Computed values

[r2SCAN meta-GGA] Cu6RbAs2 (No. 139): atomic volume = 17.3 Å³/atom
[G₀W₀@HSE06 with spin-orbit coupling] NiFe3P10S2 (No. 2), start: HSE06: energy margin of the topological classification (G0W0) = 0.31 eV, E_inv (G0W0, negative for inverted bands) = 0.31 eV
[r2SCAN meta-GGA] Cu3TaPo4 (001) (No. 42) (remark: may be polar): E_surf = 0.19 J m-2
[r2SCAN meta-GGA] WInN2 (No. 187): atomic volume = 13.1 Å³/atom
[DFT (PBEsol)] AlFe5S8 (210) (No. 216), no spin: E_surf = 1.00 J m-2
[r2SCAN meta-GGA] Ni3Zn2Ga (P-3m1): root mean square Fermi velocity = 5.88 10⁵ m/s, unscreened plasma frequency along a = 6.55 eV, plasma frequency for light polarized along b = 6.55 eV, plasma frequency for light polarized along c = 6.37 eV
[r2SCAN+rVV10] SnSb2 (01-11) (No. 164): E_surf = 0.45 J m-2
[r2SCAN meta-GGA] Ti4B2S3 (No. 187): formation energy from the elements = -1.44 eV atom⁻¹